pristine Co(0001), surface Co atom (bonded to 9 Co, and to O of the adsorbate; 0.1 Å above the adsorbate-free surface's top heavy atom; one of 4 alike) beside the adsorbed product of the step O2 → O* + O* (O2 dissociates at its O-O bond), coverage 1.19 per nm²
functional: r2SCAN ΔSCF on r2SCAN+rVV10 geometries
remark: the product may have lower forms; about the mean of a spin-split line
binding energy offset of the cobalt 2p3/2 photoemission peak from the substrate's own peak: 0.06 eV
initial-state component of the Co 2p3/2 binding energy shift with respect to the substrate line: 0.05 eV
core-hole screening contribution to the Co 2p3/2 BE shift relative to the substrate signal: 0.01 eV